Simulation summary

We ran r2SCAN on Li3Cu in Pmm2 (remark: doubtful: two programs disagree under PBEsol) and found that its volume is 14.9 Å³ per atom.

When Hf4CO3 in Pm-3m is calculated with SevenNet-l3i5 (machine-learned potential), the volume is 12.1 Å³ per atom.